Calculated properties

According to r2SCAN on HSE06 geometries, an Y<sub>Al</sub>-Zn<sub>Al</sub> pair in sapphire (Al<sub>2</sub>O<sub>3</sub>) (charge 0, spin 1/2, about C1 symmetry, nucleus: Zn with 5 O at 1.90 to 2.24 Å, part of the defect, 2.42 Å from the atom with the most spin) has a zinc-67 nuclear quadrupole coupling constant (NQCC) of 23.5 MHz and a ∫(ρ↑ − ρ↓) dV over the atom's Voronoi cell of 0.032 electrons. At the r2SCAN on HSE06 geometries level, Tc on Zn's site in wurtzite ZnO (P63mc) (charge +1, spin 2, about Cs symmetry, nucleus: Zn with 4 O at 1.95 to 1.96 Å, 3.41 Å from the atom with the most spin, mean of 2 alike) shows a zinc-67 nuclear quadrupole coupling constant (NQCC) of 6.49 MHz and a ∫(ρ↑ − ρ↓) dV over the atom's Voronoi cell of 0.012 electrons. According to r2SCAN on HSE06 geometries, a N<sub>O</sub>-N<sub>O</sub> pair in monoclinic ZnGaInO<sub>4</sub> (P2/m) (Ga and Zn ordered in rows, charge -1, spin 1/2, on the O site with 2 Ga and 2 Zn at a mean 2.03 Å and the O site with 2 Ga and 2 Zn at a mean 2.03 Å, about C1 symmetry, nucleus: Zn with 1 N at 1.98 Å and 3 O at 1.98 to 2.01 Å, 1.98 Å from the atom with the most spin) has a zinc-67 nuclear quadrupole coupling constant (NQCC) of -12.9 MHz and a ∫(ρ↑ − ρ↓) dV over the atom's Voronoi cell of 0.006 electrons. At the DD-PBE0 on HSE06 geometries level, a Zn<sub>Si</sub>-Ni<sub>i</sub> pair in c-Si (charge -1, spin 1/2, about Cs symmetry, nucleus: Zn with 4 Si at 2.31 to 2.52 Å and 1 Ni at 2.38 Å, part of the defect, 2.38 Å from the atom with the most spin) shows a zinc-67 nuclear quadrupole coupling constant (NQCC) of 33.7 MHz and a ∫(ρ↑ − ρ↓) dV over the atom's Voronoi cell of 0.093 electrons. At the HSE06 level, B on Ga's site next to Zn on Ga's site in wurtzite GaN (P63mc) (charge 0, spin 1/2, about C1 symmetry, nucleus: Zn with 4 N at 2.01 to 2.14 Å, part of the defect, 3.83 Å from the atom with the most spin) shows a zinc-67 nuclear quadrupole coupling constant (NQCC) of 12.3 MHz, a nuclear quadrupole coupling asymmetry η of 0.59 and a ∫(ρ↑ − ρ↓) dV over the atom's Voronoi cell of 0.000 electrons.